Calculated properties

Crystal	Symmetry	Functional	GH [GPa]	VRH-averaged elastic modulus E [GPa]	Single-crystal elastic constant C11 [GPa]	Single-crystal elastic constant C12 [GPa]	Single-crystal elastic constant C13 [GPa]	Single-crystal elastic constant C33 [GPa]
B₄NPAs₂	P4̄2m	GFN1-xTB (tight binding)	151.8	358.1	351.6	104.1	106.7	339.1